{"formula": "monoclinic Gd(OH)₂Cl", "sg": "P2₁/m", "xc": "r2SCAN", "elastic constant C44 [GPa]": 39.6, "elastic constant C55 [GPa]": 10.9, "elastic constant C66 [GPa]": 51.3, "elastic constant C15 [GPa]": -11.6, "elastic constant C25 [GPa]": 7.0, "elastic constant C35 [GPa]": -9.0}
{"formula": "orthorhombic Mg₂RhTe", "sg": "Cmcm", "xc": "r2SCAN", "absorption cross section per particle volume (C_abs/V) for a small sphere immersed in water, 400 to 700 nm [μm²/μm³]": 17, "absorption cross section per particle volume (C_abs/V) for a small sphere immersed in water, 700 to 1350 nm [μm²/μm³]": 9.7}